Compound; Symmetry; Case; observed; Functional; Result
orthorhombic LiFeB4; Pbam; spin polarization neglected; -; r2SCAN meta-GGA; "calculated density 3.61 g/cc; cohesive energy (E_coh) 5.26 eV per atom; density of states at the Fermi level 0.284 per eV per atom"
orthorhombic Fe5GeSi2; Cmcm; -; -; r2SCAN meta-GGA; "calculated density 7.08 g/cc; decomposition energy (negative if stable) 47 meV atom⁻¹; cohesive energy (E_coh) 4.72 eV per atom; density of states at the Fermi level 0.36 per eV per atom"
α-LiAlO2; R-3m; -; density 3.41 g/cm³ (α); r2SCAN meta-GGA; "calculated density 3.42 g/cc; decomposition energy (negative if stable) -82 meV atom⁻¹; cohesive energy (E_coh) 5.68 eV per atom"
orthorhombic Cs2PtTe3; Cmcm; -; -; r²SCAN+rVV10; "calculated density 5.74 g/cc; decomposition energy (negative if stable) 27 meV atom⁻¹; cohesive energy (E_coh) 3.40 eV per atom"
TiTaN2; P63/mmc; -; -; r2SCAN meta-GGA; "calculated density 10.59 g/cc; decomposition energy (negative if stable) 70 meV atom⁻¹; cohesive energy (E_coh) 7.14 eV per atom; density of states at the Fermi level 0.46 per eV per atom"
BaAc2GeSe2; Pmmn; -; -; r²SCAN+rVV10; "calculated density 6.65 g/cc; decomposition energy (negative if stable) 19 meV atom⁻¹; cohesive energy (E_coh) 5.10 eV per atom; density of states at the Fermi level 0.07 per eV per atom"
tetragonal Mg4MnO5; I4/m; -; -; r²SCAN+U; "calculated density 3.98 g/cc; decomposition energy (negative if stable) 18 meV atom⁻¹"
LaNi2Zn3; Pnma; -; -; r2SCAN meta-GGA; "calculated density 7.51 g/cc; decomposition energy (negative if stable) 66 meV atom⁻¹; cohesive energy (E_coh) 3.24 eV per atom; density of states at the Fermi level 0.64 per eV per atom"
cubic Nd6ThSe8; Fm-3m; -; -; r2SCAN meta-GGA; "calculated density 6.82 g/cc; decomposition energy (negative if stable) 20 meV atom⁻¹; density of states at the Fermi level 0.56 per eV per atom"
rhombohedral Co2TaSbO6; R3; -; -; r²SCAN+U+rVV10; "calculated density 7.39 g/cc; decomposition energy (negative if stable) 146 meV atom⁻¹"
Li16Ca6Pd7; Fm-3m; -; -; r2SCAN meta-GGA; "calculated density 3.33 g/cc; decomposition energy (negative if stable) 30 meV atom⁻¹; cohesive energy (E_coh) 2.61 eV per atom; density of states at the Fermi level 0.28 per eV per atom"
tetragonal Ta2NbAu4; I4/mmm; -; -; r2SCAN meta-GGA; "calculated density 16.74 g/cc; decomposition energy (negative if stable) 30 meV atom⁻¹; cohesive energy (E_coh) 5.27 eV per atom; density of states at the Fermi level 0.43 per eV per atom"